We ran DFT (PBE) on CuAl2-type FeGe2 and found that its formation energy is -0.07 eV atom⁻¹. We ran DFT (r2SCAN) on the (103) surface of RhPtGe (space group Pnma) and found that its specific surface energy is 1.52 J/m^2. We ran r2SCAN+rVV10 on ZB InP and found that its formation energy is -0.35 eV atom⁻¹. Measurements on InP (F-43m) find a formation enthalpy of -88.7 kJ/mol (298 K). When a (110) slab of CuAl2-type TiN2 (another cut) is calculated with DFT (PBE), the specific surface energy is 1.73 J/m^2. We ran hybrid DFT (HSE06) on YCuCl4 (space group #88) and found that its calculated smallest valence-to-conduction band separation at the same k-point is 3.97 eV. We ran DFT (r2SCAN) on Ni12Sn3Te2 (space group #65) and found that its formation energy is -0.13 eV atom⁻¹. We ran r2SCAN+rVV10 on the (0001) surface of ZrNBr (space group R-3m) and found that its ionisation energy I at the semilocal level is 6.27 eV and its electron affinity χ from a semilocal functional is 4.58 eV. We ran r2SCAN on SiC (polytype 4H, dopant Al, dopant concentration 10^20/cm³, growth temp. 2100 °C, anion share 1) and found that its log₁₀(p/cm⁻³) is 19.40, its acceptor level measured from the valence-band edge is 0.160 eV and its dopant supersaturation is -0.582 eV. We ran r2SCAN+rVV10 on a (110) slab of AuCu3-type YIn3 (space group #221) and found that its specific surface energy is 1.05 J/m^2. When GdSBr (space group #166) is calculated with r2SCAN+rVV10, the formation energy is -2.22 eV atom⁻¹. We ran DFT (r2SCAN) on the (210) surface of PtCu (space group Pm-3m) and found that its work function φ is 5.01 eV. When CsPt2B2 (space group #139) is calculated with r2SCAN+rVV10, the crystallographic density Dx is 9.04 g cm⁻³, the energy relative to the most stable decomposition products is 78 meV per atom, the atomisation energy per atom is 5.21 eV atom⁻¹ and the density of states at the Fermi energy is 0.27 per eV per atom.